Within rVV10, TiSn₃Te₄S₄ [P2/m] (remark: doubtful: the cell and its end members may not have kept one structure) is found to have an enthalpy of mixing ΔH_mix from the P2/m end members TiSn₃S₈ and TiSn₃Te₈ of 23.43 meV per atom.